Computed values

According to HSE06 hybrid DFT, an interstitial phosphorus atom (P_i) in monoclinic As2Te3 (remark: this charge state isn't settled) has a shortest P–Te separation, defect charge +3 of 2.44 Å and a shortest P–As separation, defect charge -1 of 2.39 Å.